DFT results

compound; symmetry; system; functional; solution energy of Ag relative to its pure element [eV]; heat of solution of silver at its solubility limit [eV]; Ag impurity relaxation volume Ω_rel [Å3]; Ag–vacancy binding energy [eV]
HfGe; Pnma; dilute Ag solute; DFT (r2SCAN); 1.32; 1.32; 4.8; 0.17